Relaxed structures from a DFT study of Ge on In's site at the In core of the Lomer edge dislocation in InP (F-43m)

They can include metastable forms and reference structures, such as a clean host or a free molecule. Learned potentials proposed many of the starting structures, and made any amorphous part.

The defect in the dipole's cell (GeIn279P280, charge +1), relaxed in r2SCAN:
560
Lattice="20.6708 -20.9767 -2.0937 20.6722 20.9767 2.0832 0 0 16.707" pbc="T T T"
In 20.7 -18.762 -0.005
P 22.859 -17.26 -0.007
P 18.727 -17.208 -0.005
In 21.262 -12.776 -0.007
In 25.402 -12.818 -0.013
In 17.207 -12.646 -0.003
In 13.132 -12.451 -0.002
P 27.553 -11.352 -0.009
P 23.352 -11.273 -0.01
P 19.282 -11.203 -0.005
P 11.021 -11.099 0.001
P 15.23 -11.097 0
In 8.941 -6.926 -0.004
In 13.084 -6.905 -0.011
In 17.181 -6.826 -0.008
In 21.198 -6.744 -0.006
In 25.354 -6.738 -0.007
In 29.58 -6.651 -0.007
In 33.803 -6.651 -0.008
P 11.001 -5.526 -0.005
P 6.955 -5.4 -0.026
P 15.1 -5.42 -0.012
P 19.121 -5.227 -0.007
P 23.233 -5.226 -0.007
P 27.412 -5.176 -0.008
P 35.971 -5.175 -0.009
P 31.691 -5.061 -0.008
In 9.671 -1.183 -0.039
In 12.405 -1.214 0.009
In 1.563 -0.767 0.001
In 5.715 -0.847 0.008
In 16.326 -0.843 -0.001
In 20.478 -0.766 -0.004
In 24.685 -0.735 -0.006
In 38.699 -0.734 -0.009
In 28.967 -0.647 -0.007
In 34.418 -0.646 -0.009
P 9.071 -2.557 2.047
P 20.227 -20.207 2.083
In 23.121 -15.785 2.083
In 18.999 -15.741 2.084
P 25.282 -14.32 2.082
P 21.109 -14.25 2.084
P 17.115 -14.078 2.087
In 19.292 -9.752 2.082
In 23.366 -9.77 2.081
In 27.546 -9.801 2.081
In 11.021 -9.689 2.084
In 15.21 -9.685 2.083
P 8.919 -8.321 2.087
P 13.113 -8.308 2.081
P 25.449 -8.26 2.081
P 17.266 -8.247 2.081
P 21.315 -8.225 2.082
P 29.619 -8.208 2.08
In 11.013 -4.117 2.086
In 7.067 -4.006 2.083
In 14.983 -4.011 2.084
In 18.9 -3.766 2.084
In 23.016 -3.741 2.082
In 27.261 -3.663 2.081
In 36.122 -3.663 2.079
In 31.691 -3.51 2.08
P 12.968 -2.576 2.087
P 5.251 -2.281 2.091
P 16.791 -2.277 2.084
P 20.881 -2.221 2.083
P 25.045 -2.208 2.082
P 38.338 -2.207 2.078
P 29.363 -2.116 2.081
P 34.021 -2.116 2.079
In 8.512 2.01 2.091
In 13.543 2.014 2.088
In 4.21 2.182 2.089
In 17.837 2.185 2.085
In 22.014 2.214 2.083
In 26.104 2.25 2.082
In 37.282 2.252 2.079
In 29.917 2.759 2.081
In 33.469 2.76 2.081
P 11.024 3.208 2.087
P 6.464 3.604 2.084
P 15.587 3.613 2.085
P 19.858 3.721 2.084
P 23.987 3.767 2.083
P 27.81 4.072 2.082
P 35.576 4.073 2.08
P 31.693 4.474 2.081
In 8.943 8.01 2.085
In 13.1 8.013 2.086
In 17.319 8.173 2.083
In 21.455 8.205 2.084
In 25.506 8.327 2.083
In 29.583 8.525 2.082
P 11.021 9.606 2.085
P 15.161 9.629 2.084
P 19.369 9.713 2.083
P 23.435 9.778 2.084
P 27.483 9.876 2.084
In 17.358 14.241 2.084
In 21.514 14.234 2.084
In 25.544 14.165 2.071
P 23.592 15.749 2.085
P 19.48 15.752 2.083
In 20.7 -18.762 4.171
P 22.859 -17.261 4.171
P 18.727 -17.209 4.172
In 21.259 -12.773 4.172
In 25.401 -12.817 4.176
In 17.202 -12.639 4.173
In 13.13 -12.445 4.173
P 27.553 -11.352 4.171
P 23.351 -11.272 4.174
P 19.279 -11.198 4.173
P 11.021 -11.09 4.174
P 15.225 -11.087 4.173
In 8.948 -6.915 4.175
In 13.088 -6.907 4.173
In 17.187 -6.829 4.172
In 21.203 -6.745 4.17
In 25.356 -6.739 4.169
In 29.581 -6.652 4.168
In 33.802 -6.651 4.168
P 11.014 -5.524 4.174
P 6.939 -5.421 4.174
P 15.108 -5.427 4.173
P 19.127 -5.23 4.171
P 23.236 -5.227 4.17
P 27.413 -5.177 4.169
P 35.97 -5.176 4.167
P 31.692 -5.061 4.168
In 9.65 -1.224 4.174
In 12.39 -1.219 4.174
In 1.561 -0.766 4.176
In 5.718 -0.843 4.175
In 16.324 -0.843 4.172
In 20.479 -0.767 4.171
In 24.687 -0.736 4.17
In 38.697 -0.735 4.167
In 28.967 -0.648 4.169
In 34.417 -0.647 4.168
P 7.934 0.615 4.175
P 14.109 0.618 4.173
P 3.749 0.737 4.176
P 18.293 0.739 4.172
P 22.485 0.768 4.171
P 26.7 0.827 4.17
P 36.685 0.829 4.167
P 30.577 1.376 4.169
P 32.81 1.377 4.168
In 11.023 4.809 4.174
In 6.657 5.101 4.175
In 15.392 5.107 4.173
In 19.595 5.196 4.173
In 23.714 5.233 4.172
In 27.697 5.506 4.17
In 35.69 5.507 4.169
In 31.693 5.826 4.17
P 8.92 6.442 4.174
P 13.124 6.444 4.174
P 17.436 6.666 4.173
P 21.608 6.731 4.174
P 25.598 6.896 4.172
P 29.588 7.136 4.172
P 33.798 7.137 4.171
In 11.021 11.169 4.174
In 15.167 11.18 4.173
In 19.353 11.216 4.172
In 23.429 11.233 4.167
In 27.495 11.283 4.17
P 17.265 12.72 4.172
P 25.455 12.742 4.162
P 13.093 12.77 4.173
P 21.403 12.758 4.171
In 19.696 17.237 4.172
In 23.811 17.212 4.173
P 21.831 18.756 4.172
P 20.229 -20.208 6.26
In 23.127 -15.787 6.261
In 19.002 -15.742 6.259
P 21.113 -14.252 6.26
P 25.296 -14.334 6.268
P 17.117 -14.079 6.259
In 19.291 -9.751 6.262
In 23.363 -9.764 6.259
In 27.547 -9.798 6.258
In 11.021 -9.689 6.264
In 15.21 -9.685 6.263
P 8.919 -8.321 6.262
P 13.113 -8.307 6.266
P 25.449 -8.258 6.259
P 17.265 -8.246 6.264
P 21.312 -8.222 6.261
P 29.62 -8.206 6.258
In 11.013 -4.117 6.263
In 7.067 -4.006 6.265
In 14.983 -4.011 6.262
In 18.9 -3.766 6.259
In 23.016 -3.741 6.259
In 27.261 -3.663 6.257
In 36.122 -3.663 6.256
In 31.691 -3.51 6.257
P 9.071 -2.557 6.3
P 12.968 -2.576 6.261
P 5.251 -2.281 6.26
P 16.791 -2.277 6.26
P 20.881 -2.221 6.26
P 25.045 -2.208 6.259
P 38.338 -2.207 6.255
P 29.363 -2.116 6.258
P 34.021 -2.116 6.256
In 8.512 2.01 6.258
In 13.543 2.014 6.258
In 4.21 2.182 6.263
In 17.836 2.185 6.259
In 22.014 2.213 6.259
In 26.104 2.249 6.259
In 37.282 2.251 6.255
In 29.917 2.758 6.257
In 33.469 2.759 6.257
P 11.023 3.208 6.261
P 6.463 3.604 6.266
P 15.586 3.613 6.261
P 19.857 3.72 6.26
P 23.987 3.766 6.26
P 27.81 4.07 6.258
P 35.576 4.072 6.256
P 31.693 4.472 6.257
In 8.943 8.01 6.263
In 13.101 8.013 6.261
In 17.32 8.174 6.262
In 21.461 8.211 6.26
In 25.508 8.331 6.259
In 29.584 8.531 6.258
P 11.021 9.606 6.263
P 15.162 9.629 6.262
P 19.37 9.714 6.261
P 23.441 9.788 6.259
P 27.483 9.881 6.258
In 17.357 14.24 6.261
In 21.512 14.236 6.26
In 25.532 14.153 6.258
P 23.589 15.749 6.259
P 19.477 15.751 6.26
In 20.707 -18.763 8.347
P 22.871 -17.265 8.349
P 18.732 -17.209 8.348
In 21.262 -12.775 8.348
In 25.4 -12.81 8.348
In 17.207 -12.646 8.348
In 13.132 -12.451 8.348
P 23.35 -11.269 8.348
P 27.554 -11.349 8.347
P 19.282 -11.202 8.348
P 11.021 -11.099 8.346
P 15.23 -11.097 8.346
In 21.198 -6.742 8.349
In 25.354 -6.736 8.347
In 29.58 -6.65 8.346
In 33.803 -6.65 8.345
P 23.232 -5.225 8.348
P 27.412 -5.175 8.347
P 35.972 -5.175 8.345
P 31.692 -5.06 8.346
In 12.405 -1.214 8.339
In 5.715 -0.847 8.343
In 16.326 -0.843 8.346
In 20.478 -0.766 8.347
In 24.685 -0.736 8.347
In 38.699 -0.735 8.343
In 28.967 -0.648 8.346
In 34.418 -0.647 8.345
P 18.292 0.74 8.348
P 22.484 0.768 8.348
P 26.699 0.827 8.347
P 36.687 0.829 8.344
P 30.577 1.376 8.346
P 32.81 1.377 8.345
In 11.022 4.813 8.342
In 19.594 5.196 8.348
In 23.713 5.232 8.347
In 27.696 5.505 8.345
In 35.691 5.507 8.344
In 31.694 5.826 8.344
P 21.607 6.73 8.347
P 25.598 6.895 8.345
P 29.588 7.136 8.344
P 33.799 7.136 8.343
In 11.022 11.172 8.35
In 15.167 11.181 8.35
In 19.353 11.217 8.349
In 27.495 11.283 8.347
P 17.265 12.721 8.35
P 21.404 12.758 8.348
In 19.696 17.237 8.348
In 23.812 17.212 8.346
P 21.831 18.756 8.347
In 8.941 -6.926 8.353
In 13.084 -6.905 8.357
In 17.18 -6.826 8.353
P 11.001 -5.525 8.354
P 6.956 -5.4 8.375
P 15.1 -5.42 8.358
P 19.12 -5.226 8.35
In 9.671 -1.182 8.387
In 1.563 -0.767 8.351
P 7.927 0.621 8.354
P 14.114 0.625 8.35
P 3.751 0.737 8.352
In 6.671 5.076 8.368
In 15.389 5.104 8.35
P 8.921 6.441 8.354
P 13.124 6.444 8.35
P 17.434 6.663 8.351
In 23.429 11.234 8.351
P 25.456 12.742 8.355
P 13.094 12.771 8.35
P 20.248 -20.21 10.436
In 23.127 -15.787 10.436
In 19.003 -15.742 10.436
P 21.114 -14.253 10.436
P 25.289 -14.323 10.435
P 17.118 -14.08 10.437
In 19.295 -9.755 10.437
In 23.364 -9.764 10.436
In 27.548 -9.797 10.435
In 11.023 -9.703 10.437
In 15.219 -9.698 10.435
P 8.92 -8.338 10.435
P 13.119 -8.328 10.433
P 17.268 -8.253 10.437
P 25.45 -8.257 10.435
P 21.313 -8.222 10.437
P 29.62 -8.205 10.434
In 18.889 -3.763 10.438
In 23.009 -3.739 10.437
In 27.258 -3.662 10.435
In 36.125 -3.662 10.433
In 31.691 -3.509 10.434
P 12.942 -2.581 10.432
P 5.254 -2.279 10.435
P 16.774 -2.27 10.442
P 20.87 -2.218 10.438
P 25.039 -2.207 10.436
P 38.343 -2.206 10.432
P 29.36 -2.116 10.435
P 34.023 -2.115 10.434
In 8.559 1.974 10.446
In 13.526 2.019 10.431
In 4.222 2.176 10.44
In 17.829 2.186 10.434
In 22.01 2.214 10.435
In 26.102 2.25 10.435
In 37.286 2.252 10.431
In 29.918 2.759 10.434
In 33.47 2.76 10.433
P 11.028 3.215 10.436
P 15.577 3.608 10.442
P 19.853 3.719 10.437
P 23.984 3.766 10.436
P 27.81 4.071 10.434
P 35.578 4.072 10.432
P 31.694 4.473 10.433
In 8.946 8.014 10.439
In 13.1 8.015 10.438
In 17.319 8.174 10.438
In 21.455 8.205 10.435
In 25.506 8.327 10.434
In 29.583 8.525 10.432
P 11.023 9.609 10.439
P 15.162 9.63 10.438
P 19.369 9.714 10.437
P 23.436 9.778 10.433
P 27.483 9.876 10.432
In 17.359 14.241 10.438
In 21.515 14.235 10.436
In 25.544 14.166 10.446
P 23.592 15.749 10.434
P 19.48 15.752 10.438
In 11.016 -4.153 10.453
In 7.064 -3.999 10.479
In 14.977 -4.011 10.452
P 6.497 3.565 10.468
P 9.097 -2.524 10.564
In 20.707 -18.763 12.526
P 22.871 -17.266 12.522
P 18.733 -17.21 12.524
In 21.263 -12.775 12.524
In 25.401 -12.81 12.523
In 17.207 -12.647 12.526
In 13.133 -12.452 12.527
P 23.35 -11.269 12.523
P 27.554 -11.349 12.523
P 19.282 -11.202 12.525
P 11.022 -11.101 12.527
P 15.23 -11.097 12.526
In 8.947 -6.949 12.528
In 13.101 -6.94 12.527
In 17.191 -6.835 12.526
In 21.199 -6.743 12.525
In 25.354 -6.736 12.524
In 29.58 -6.65 12.523
In 33.803 -6.65 12.522
P 11.019 -5.566 12.528
P 6.936 -5.455 12.528
P 15.104 -5.439 12.527
P 19.122 -5.226 12.525
P 23.233 -5.225 12.525
P 27.411 -5.175 12.523
P 35.971 -5.175 12.521
P 31.691 -5.06 12.522
Ge 9.636 -1.339 12.528
In 12.343 -1.294 12.528
In 5.747 -0.872 12.529
In 1.585 -0.769 12.53
In 16.275 -0.836 12.526
In 20.455 -0.765 12.525
In 24.676 -0.735 12.524
In 38.709 -0.734 12.52
In 28.964 -0.646 12.523
In 34.422 -0.646 12.522
P 8.102 0.445 12.528
P 14.002 0.6 12.526
P 3.795 0.729 12.529
P 18.254 0.738 12.525
P 22.467 0.766 12.524
P 26.692 0.827 12.524
P 36.694 0.829 12.52
P 30.577 1.376 12.522
P 32.811 1.378 12.522
In 11.024 4.815 12.527
In 6.666 5.101 12.528
In 15.389 5.108 12.526
In 19.592 5.195 12.525
In 23.712 5.232 12.524
In 27.696 5.505 12.522
In 35.692 5.506 12.521
In 31.694 5.826 12.522
P 8.924 6.446 12.528
P 13.124 6.447 12.527
P 17.434 6.665 12.526
P 21.606 6.729 12.524
P 25.597 6.894 12.522
P 29.588 7.135 12.521
P 33.799 7.136 12.52
In 11.022 11.173 12.527
In 15.166 11.181 12.527
In 19.351 11.216 12.525
In 23.42 11.223 12.522
In 27.492 11.272 12.522
P 17.264 12.721 12.526
P 25.447 12.724 12.52
P 13.094 12.772 12.527
P 21.402 12.757 12.524
In 19.7 17.238 12.526
In 23.812 17.206 12.522
P 21.839 18.758 12.525
P 9.097 -2.525 14.491
P 20.229 -20.207 14.613
In 23.127 -15.788 14.611
In 19.003 -15.743 14.613
P 21.114 -14.253 14.612
P 25.297 -14.334 14.602
P 17.118 -14.08 14.615
In 19.295 -9.756 14.614
In 23.364 -9.765 14.612
In 27.547 -9.798 14.611
In 11.023 -9.703 14.618
In 15.219 -9.698 14.617
P 8.92 -8.337 14.621
P 13.119 -8.329 14.621
P 17.268 -8.253 14.615
P 25.449 -8.258 14.612
P 21.313 -8.222 14.613
P 29.619 -8.206 14.611
In 11.016 -4.153 14.602
In 7.064 -3.999 14.577
In 14.977 -4.011 14.601
In 18.889 -3.763 14.613
In 23.009 -3.739 14.613
In 27.257 -3.662 14.612
In 36.124 -3.661 14.61
In 31.691 -3.509 14.611
P 12.942 -2.582 14.623
P 5.254 -2.279 14.623
P 16.774 -2.27 14.609
P 20.87 -2.218 14.612
P 25.039 -2.207 14.612
P 38.342 -2.205 14.608
P 29.36 -2.116 14.611
P 34.023 -2.115 14.61
In 8.56 1.973 14.611
In 13.526 2.019 14.622
In 4.222 2.176 14.619
In 17.829 2.186 14.616
In 22.01 2.214 14.614
In 26.102 2.25 14.613
In 37.286 2.252 14.609
In 29.918 2.759 14.611
In 33.47 2.76 14.611
P 11.028 3.215 14.619
P 6.498 3.564 14.589
P 15.577 3.608 14.611
P 19.852 3.719 14.613
P 23.984 3.766 14.612
P 27.81 4.071 14.611
P 35.578 4.072 14.61
P 31.694 4.473 14.61
In 8.946 8.014 14.617
In 13.1 8.014 14.616
In 17.319 8.174 14.614
In 21.455 8.205 14.613
In 25.505 8.326 14.612
In 29.583 8.524 14.611
P 11.023 9.609 14.616
P 15.161 9.63 14.615
P 19.369 9.714 14.614
P 23.435 9.778 14.612
P 27.482 9.873 14.612
In 25.516 14.134 14.612
In 17.357 14.241 14.615
In 21.511 14.233 14.613
P 23.589 15.748 14.613
P 19.479 15.752 14.614
P 7.927 0.62 16.703
P 14.113 0.625 16.703
P 3.751 0.737 16.707
P 18.292 0.741 16.702
P 22.484 0.769 16.701
P 26.699 0.828 16.701
P 36.687 0.83 16.697
P 30.577 1.377 16.699
P 32.81 1.378 16.699
In 11.022 4.813 16.713
In 6.671 5.076 16.688
In 15.389 5.103 16.702
In 19.593 5.194 16.702
In 23.712 5.232 16.701
In 27.696 5.505 16.7
In 35.692 5.506 16.698
In 31.694 5.826 16.699
P 8.921 6.441 16.702
P 13.124 6.444 16.703
P 17.433 6.663 16.701
P 21.606 6.729 16.702
P 25.597 6.894 16.701
P 29.588 7.135 16.701
P 33.799 7.136 16.699
In 11.021 11.172 16.705
In 15.166 11.181 16.703
In 19.351 11.216 16.702
In 23.42 11.222 16.703
In 27.492 11.272 16.701
P 17.264 12.721 16.703
P 25.447 12.724 16.704
P 13.093 12.771 16.704
P 21.402 12.757 16.702
In 19.7 17.238 16.702
In 23.812 17.206 16.703
P 21.838 18.758 16.701
